| formula | system | functional | remark | shortest O–Al bond length [Å] | longest O–Al bond [Å] | substrate–adsorbate bond distance d(O–Zr) [Å] | d(H···A) of the H-bond accepted from O [Å] |
|---|---|---|---|---|---|---|---|
| hydroxylated α-Al2O3(0001), with 15.3 bridging OH per nm² | surface O atom (bonded to 2 Al, and to Zr of the adsorbate; accepting an H bond from O; level with the adsorbate-free surface's top heavy atom) beside the adsorbed product of the step O-H* + ZrCp(NMe2)3 → O-Zr(C5H5)(NMe2)2* + HNMe2, coverage 0.73 per nm² | r²SCAN+rVV10 | the product may have lower forms | 1.79 | 1.89 | 2.08 | 2.20 |